formula	symmetry	system	method	remark	result
defect chalcopyrite HgGa2Se4	I-4, tetragonal	-	PBEsol	-	CBM effective mass 0.10 m_0
Rb2MgCdF6	Fm-3m	-	SevenNet-l3i5+D3(BJ) (machine-learned potential)	-	G_H 32.72 GPa; Young's modulus E in the Hill approximation 84.14 GPa; elastic modulus C11 120.3 GPa; elastic modulus C12 37.95 GPa; elastic modulus C44 28.04 GPa; Hill-averaged Poisson ratio 0.286
Pb2Zr3O8	C2/m, monoclinic	+1.5% biaxial strain in the (010) plane, other dimensions held	HSE06+BSE	-	BSE refractive index at 589 nm 2.285
Si2H2Cl4	P21/c	+0.5% uniaxial strain along [001]	LAK	doubtful	reciprocal of the direction-averaged inverse hole effective mass 6.361 m_0